DFT results

With HISS, we obtain for near-interface N_O with added F in a-SiO2/a-InGaZnO4 (model 2) (at a depth of 1.5 Å in amorphous InGaZnO4 from interface 1) (remark: one site in one model; shallow levels aren't counted; includes a wider rearrangement of the stack; its depth differs with its charge) a stable charge state at the a-InGaZnO4 VBM of 4 e and a q at EF = E_CBM of amorphous InGaZnO4 of 0.00 e.